{"compound": "orthorhombic ZrCoAl4", "space_group": "Pmma, #51", "method": "DFT (r2SCAN)", "ΔEf [eV per atom]": -0.42}
{"compound": "monoclinic EuGe2O5", "space_group": "C2/c, #15", "method": "DFT (r2SCAN)", "ΔEf [eV per atom]": -2.23}
{"compound": "tetragonal ordered Rb0.75Na0.25F", "space_group": "I4/mmm, #139", "method": "DFT (r2SCAN)", "ΔEf [eV per atom]": -2.82}
{"compound": "Tl2AgBiF6", "space_group": "C2/m", "method": "DFT (r2SCAN)", "ΔEf [eV per atom]": -2.00}
{"compound": "monoclinic KTl5Br6", "space_group": "C2/m, #12", "method": "r2SCAN+rVV10", "ΔEf [eV per atom]": -1.10}
{"compound": "orthorhombic ScPdGa2", "space_group": "Pnma, #62", "method": "DFT (r2SCAN)", "ΔEf [eV per atom]": -0.78}
{"compound": "C12H12BiI3N2", "space_group": "P-1", "method": "r2SCAN+rVV10", "ΔEf [eV per atom]": -0.10}
{"compound": "cubic In3S4", "space_group": "Fd-3m, #227", "method": "DFT (r2SCAN)", "ΔEf [eV per atom]": -0.68}
{"compound": "orthorhombic Sr2PdRhN2", "space_group": "Pmmm, #47", "method": "DFT (r2SCAN)", "ΔEf [eV per atom]": -0.63}
{"compound": "Zn4B2S6O25", "space_group": "P-3", "method": "DFT (r2SCAN)", "ΔEf [eV per atom]": -1.64}
{"compound": "tetragonal WPt6Zn", "space_group": "P4/mmm, #123", "method": "DFT (r2SCAN)", "ΔEf [eV per atom]": -0.36}
{"compound": "NaAm(CO3)2", "space_group": "Pmc21", "method": "DFT (r2SCAN)", "ΔEf [eV per atom]": -2.14}
{"compound": "monoclinic Cs2AgCu2Br6", "space_group": "C2/m, #12", "method": "r2SCAN+rVV10", "ΔEf [eV per atom]": -1.01}
{"compound": "monoclinic Ni6IrCu2", "space_group": "C2/m, #12", "method": "DFT (r2SCAN)", "ΔEf [eV per atom]": 0.11}
{"compound": "V4AuC3", "space_group": "P63/mmc", "method": "DFT (r2SCAN)", "ΔEf [eV per atom]": -0.51}
{"compound": "monoclinic K3Sr2PaO6", "space_group": "C2/m, #12", "method": "DFT (r2SCAN)", "ΔEf [eV per atom]": -2.83}
{"compound": "NiIrCu2", "space_group": "C2/m", "method": "DFT (r2SCAN)", "ΔEf [eV per atom]": 0.06}
{"compound": "trigonal PbPuRuO6", "space_group": "P-31c, #163", "method": "DFT (r2SCAN)", "ΔEf [eV per atom]": -1.86}
{"compound": "tetragonal Ce4GePo3", "space_group": "I4/mmm, #139", "method": "r2SCAN+rVV10", "ΔEf [eV per atom]": -1.25}
{"compound": "rhombohedral Li6NpO6", "space_group": "R-3m, #166", "method": "r2SCAN+U", "ΔEf [eV per atom]": -2.49}
{"compound": "orthorhombic Ti2RhIr5", "space_group": "Amm2, #38", "method": "DFT (r2SCAN)", "ΔEf [eV per atom]": -0.72}
{"compound": "Cs3HoY2S6", "space_group": "C2/m", "method": "r2SCAN+rVV10", "ΔEf [eV per atom]": -2.18}
{"compound": "MgCu2Zn3", "space_group": "Cmcm", "method": "DFT (r2SCAN)", "ΔEf [eV per atom]": -0.05}
{"compound": "orthorhombic SrSi (strontium monosilicide)", "space_group": "Cmcm, #63", "method": "DFT (r2SCAN)", "ΔEf [eV per atom]": -0.53}
{"compound": "cubic Rb2NaIrO6", "space_group": "Fm-3m, #225", "method": "DFT (r2SCAN)", "ΔEf [eV per atom]": -1.13}
{"compound": "ZrAg2Zn3", "space_group": "P4/mmm", "method": "DFT (r2SCAN)", "ΔEf [eV per atom]": -0.14}
{"compound": "orthorhombic Ag3AuIn2", "space_group": "Cmmm, #65", "method": "DFT (r2SCAN)", "ΔEf [eV per atom]": -0.07}
{"compound": "type-I clathrate Ba4Au3Si20", "method": "DFT (r2SCAN)", "ΔEf [eV per atom]": -0.33}
{"compound": "SrAg2ScF8", "space_group": "P-1", "method": "DFT (r2SCAN)", "ΔEf [eV per atom]": -2.96}
{"compound": "CuZrF6·4H2O", "space_group": "P21/c", "method": "r2SCAN+rVV10", "ΔEf [eV per atom]": -1.96}
{"compound": "Sr2Ir3AgSb4", "space_group": "P-4m2", "method": "DFT (r2SCAN)", "ΔEf [eV per atom]": -0.55}
{"compound": "triclinic CsTiSeS2", "space_group": "P-1, #2", "method": "r2SCAN+rVV10", "ΔEf [eV per atom]": -1.44}